HSE06 run on 4H-CSi, Cl replacing C adjacent to interstitial H (Cl_C–H_i), 4H polytype, charge -1, spin 1/2, on the hexagonal site of C, about C1 symmetry, nucleus: C with 4 Si at 1.84 to 1.89 Å, 1.84 Å from the atom with the most spin finished: A(¹³C) principal value (smallest in magnitude) = 19.1 MHz, intermediate-magnitude principal value of the ¹³C hyperfine tensor = 19.3 MHz, ¹³C hyperfine tensor eigenvalue with the largest absolute value = 27.4 MHz, core-polarization correction to the ¹³C Fermi-contact hyperfine coupling = -1.38 MHz
HSE06 run on alpha-Al2O3, interstitial C (C_i), charge +3, spin 1/2, about C1 symmetry, nucleus: C with 3 O at 1.36 to 1.38 Å and 1 Al at 2.24 Å, part of the defect and with the most spin (remark: a lower, rearranged state exists) finished: A(¹³C) principal value (smallest in magnitude) = 523 MHz, intermediate-magnitude principal value of the ¹³C hyperfine tensor = 524 MHz, ¹³C hyperfine tensor eigenvalue with the largest absolute value = 743 MHz, core-polarization correction to the ¹³C Fermi-contact hyperfine coupling = -72.3 MHz